Computed values

clean (110)-oriented RuAl surface, surface Ru atom (bonded to 6 Al and 4 Ru, and to S of the adsorbate; 0.2 Å above the adsorbate-free surface's top heavy atom) beside intact adsorbed thiophene, coverage 1.00 per nm² / PBEsol ΔSCF on r²SCAN+rVV10 geometries (remark: its lab check passed, but had no case like this; at best metastable, as a reacted form is lower) / core-level Ru 3d5/2 binding-energy shift (relative to the substrate's own line): 0.21 eV